Computed values

| crystal | case | functional | remark | result |
|---|---|---|---|---|
| clean AlN(10-10) surface with an adsorbed Zn_6 cluster | without surface reaction | HSE06+D3(BJ)//r²SCAN+rVV10 | the same calculation in r2SCAN+rVV10 missed its lab check; a larger cell may hold a lower, longer shape | energy of the heaped or upright form less the flat-lying form 0.08 eV |
| a-Al2O3 functionalized with OH at 7.2 groups/nm² | surface O atom (bonded to 3 Al; 3.3 Å below the adsorbate-free surface's top heavy atom) beside intact adsorbed CF2, θ = 0.90 nm⁻² | r²SCAN+rVV10 | one small patch, and a learned potential made the glass; the surface is metastable, as it has a lower form; at best metastable, as a reacted form is lower; a bond of the surface opens | shortest O-Al bond distance 1.76 Å; maximum bond distance r_max(O–Al) 2.07 Å |